Relaxed structures from a DFT study of Si on In's site next to a vacancy of In in InP (F-43m)

They can include metastable forms, forms that only their symmetry keeps from distorting, and reference structures, such as a clean host or a free molecule. Many lattices were held, and may come from another functional. Learned potentials proposed many of the starting structures, and made any amorphous part.

A supercell with the defect (30 In, 32 P and 1 Si atoms, charge -1, net moment 1 μB), relaxed in r2SCAN:
63
Lattice="0 0 11.8134 0 11.8135 0 -11.8135 0 0" pbc="T T T"
In -2.968 2.931 0.027
In -5.924 5.895 0.009
In -0.01 5.888 0.011
In -8.793 8.91 0.04
In -11.721 0.09 0.082
In -8.954 2.837 0.107
In -5.998 11.741 0.083
P -4.505 1.479 1.521
P -7.408 4.404 1.471
P -1.432 4.383 1.526
P -10.32 7.351 1.485
P -4.429 7.376 1.48
P -1.484 10.36 1.458
P -7.559 10.452 1.617
P -10.128 1.24 1.682
In -11.667 2.823 2.899
In -2.947 5.89 2.942
In -11.809 8.872 2.91
In -5.976 8.928 2.852
In -2.981 0.002 2.956
In -8.842 5.865 2.992
In -6.05 2.917 3.052
P -1.48 1.504 4.408
P -4.446 4.414 4.419
P -7.374 7.398 4.413
P -1.452 7.368 4.436
P -10.339 10.318 4.415
P -4.508 10.376 4.428
P -7.699 1.566 4.525
P -10.187 4.271 4.587
In -11.735 0.087 5.831
In -6.029 0.118 5.865
Si -8.792 2.959 5.915
In -2.966 2.954 5.9
In -11.771 5.871 5.919
In -5.943 5.884 5.868
In -8.854 8.875 5.886
In -2.972 8.902 5.878
P -10.181 1.642 7.261
P -7.512 4.33 7.284
P -1.43 10.384 7.345
P -4.437 1.471 7.379
P -1.484 4.432 7.382
P -10.335 7.392 7.385
P -4.447 7.37 7.363
P -7.382 10.345 7.375
In -8.84 0.029 8.848
In -5.948 2.921 8.847
In -11.785 2.988 8.848
In -2.941 0.013 8.862
In -8.895 5.879 8.86
In -2.967 5.915 8.861
In -11.809 8.891 8.86
In -5.912 8.866 8.854
P -1.44 1.475 10.337
P -4.451 4.415 10.324
P -7.388 7.36 10.315
P -1.471 7.385 10.333
P -4.442 10.349 10.34
P -10.333 10.363 10.332
P -7.392 1.475 10.371
P -10.321 4.403 10.377
In -2.963 8.868 11.808

A supercell with the defect (30 In, 32 P and 1 Si atoms, charge -1, net moment 1 μB), relaxed in HSE06:
63
Lattice="0 0 11.8134 0 11.8135 0 -11.8135 0 0" pbc="T T T"
In -2.968 2.931 0.024
In -5.92 5.897 0.008
In -0.006 5.89 0.008
In -8.783 8.913 0.037
In -11.72 0.092 0.076
In -8.948 2.839 0.102
In -5.999 11.734 0.084
P -4.504 1.481 1.516
P -7.405 4.406 1.469
P -1.434 4.389 1.518
P -10.314 7.352 1.479
P -4.424 7.378 1.478
P -1.484 10.364 1.455
P -7.56 10.456 1.613
P -10.136 1.252 1.67
In -5.971 8.936 2.841
In -11.671 2.829 2.89
In -2.948 5.889 2.941
In -0.017 8.849 2.895
In -2.982 0.006 2.953
In -8.84 5.863 2.991
In -6.047 2.919 3.051
P -1.481 1.511 4.403
P -4.445 4.416 4.417
P -7.367 7.398 4.404
P -1.455 7.361 4.438
P -4.505 10.379 4.426
P -7.691 1.569 4.526
P -10.401 10.261 4.481
P -10.188 4.273 4.583
In -11.758 0.108 5.854
In -6.023 0.121 5.865
Si -8.79 2.961 5.911
In -2.967 2.958 5.899
In -11.767 5.868 5.921
In -5.94 5.885 5.866
In -8.828 8.852 5.907
In -2.973 8.901 5.875
P -10.177 1.646 7.262
P -7.511 4.331 7.281
P -1.435 10.384 7.348
P -4.433 1.474 7.378
P -1.482 4.433 7.381
P -10.333 7.388 7.389
P -4.445 7.371 7.361
P -7.373 10.347 7.377
In -8.836 0.029 8.847
In -5.947 2.92 8.845
In -11.784 2.992 8.849
In -2.942 0.014 8.863
In -8.89 5.877 8.861
In -2.966 5.915 8.861
In -11.806 8.894 8.859
In -5.901 8.867 8.857
P -1.44 1.478 10.333
P -4.451 4.416 10.321
P -7.383 7.361 10.311
P -1.468 7.387 10.33
P -10.33 10.365 10.33
P -4.438 10.354 10.34
P -7.388 1.474 10.367
P -10.318 4.404 10.376
In -2.96 8.869 11.804

A supercell with the defect (30 In, 32 P and 1 Si atoms, charge -1, net moment 1 μB), relaxed in PBEsol:
63
Lattice="0 0 11.8134 0 11.8135 0 -11.8135 0 0" pbc="T T T"
In -2.965 2.927 0.031
In -5.927 5.895 0.01
In -0.015 5.883 0.019
In -8.82 8.898 0.04
In -2.964 8.869 0.01
In -11.711 0.081 0.1
In -8.962 2.829 0.12
In -5.992 11.763 0.074
P -4.506 1.48 1.53
P -7.41 4.399 1.473
P -1.427 4.368 1.537
P -10.339 7.352 1.498
P -4.439 7.377 1.489
P -1.474 10.347 1.473
P -7.566 10.454 1.601
P -10.085 1.189 1.722
In -11.657 2.799 2.903
In -2.94 5.891 2.945
In -5.993 8.922 2.869
In -8.845 5.866 2.992
In -11.782 8.897 2.969
In -2.978 11.806 2.956
In -6.041 2.93 3.063
P -10.237 10.424 4.289
P -1.474 1.485 4.414
P -4.439 4.418 4.429
P -7.395 7.404 4.424
P -1.456 7.368 4.445
P -4.518 10.377 4.428
P -7.712 1.563 4.501
P -10.195 4.269 4.582
In -11.706 0.037 5.798
In -8.919 8.913 5.844
In -6.04 0.121 5.864
In -2.957 2.947 5.9
Si -8.792 2.96 5.918
In -11.774 5.869 5.924
In -5.95 5.891 5.868
In -2.981 8.901 5.881
P -10.19 1.629 7.255
P -7.512 4.339 7.292
P -1.437 10.383 7.342
P -4.44 1.467 7.379
P -1.485 4.426 7.389
P -10.343 7.4 7.382
P -4.457 7.372 7.37
P -7.401 10.339 7.358
In -8.843 0.026 8.84
In -5.949 2.925 8.845
In -11.781 2.978 8.849
In -5.928 8.876 8.85
In -2.939 0.018 8.867
In -8.906 5.884 8.861
In -2.971 5.916 8.862
In -0.011 8.888 8.859
P -4.452 4.411 10.33
P -7.393 7.363 10.321
P -1.479 7.382 10.343
P -4.446 10.345 10.346
P -10.341 10.362 10.329
P -7.401 1.476 10.37
P -1.43 1.465 10.353
P -10.322 4.397 10.386

A supercell with the defect (30 In, 32 P and 1 Si atoms, charge -1, net moment 1 μB), relaxed in RPBE:
63
Lattice="0 0 11.8134 0 11.8135 0 -11.8135 0 0" pbc="T T T"
In -2.966 2.926 0.032
In -5.927 5.895 0.012
In -0.016 5.884 0.017
In -2.966 8.87 0.009
In -11.701 0.085 0.112
In -8.968 2.821 0.127
In -8.813 8.912 0.055
In -6.005 11.759 0.086
P -4.508 1.479 1.532
P -7.412 4.396 1.472
P -1.422 4.365 1.539
P -10.335 7.349 1.497
P -4.443 7.382 1.494
P -1.474 10.347 1.472
P -7.602 10.493 1.642
P -10.062 1.167 1.746
In -11.643 2.795 2.901
In -2.94 5.89 2.947
In -6.005 8.937 2.862
In -8.847 5.862 2.995
In -11.771 8.903 2.965
In -2.978 11.804 2.958
In -6.058 2.913 3.066
P -10.205 10.452 4.255
P -1.471 1.487 4.412
P -4.446 4.411 4.424
P -7.392 7.404 4.421
P -1.449 7.372 4.443
P -4.521 10.377 4.431
P -7.742 1.544 4.492
P -10.191 4.262 4.591
In -11.69 0.04 5.786
In -8.916 8.923 5.831
In -6.05 0.124 5.857
In -2.961 2.945 5.897
Si -8.794 2.953 5.913
In -11.773 5.867 5.922
In -5.952 5.888 5.869
In -2.979 8.902 5.879
P -10.184 1.635 7.249
P -7.518 4.327 7.282
P -1.425 10.386 7.331
P -4.441 1.461 7.377
P -1.487 4.424 7.388
P -10.339 7.407 7.374
P -4.456 7.371 7.368
P -7.4 10.338 7.358
In -8.846 0.025 8.838
In -5.95 2.923 8.842
In -11.781 2.973 8.847
In -2.933 0.012 8.864
In -8.905 5.886 8.858
In -2.972 5.915 8.861
In -5.926 8.875 8.851
In -0.009 8.889 8.859
P -4.453 4.409 10.329
P -7.395 7.368 10.326
P -1.48 7.382 10.341
P -10.341 10.362 10.332
P -7.403 1.475 10.371
P -1.426 1.463 10.356
P -10.32 4.393 10.386
P -4.451 10.35 10.35
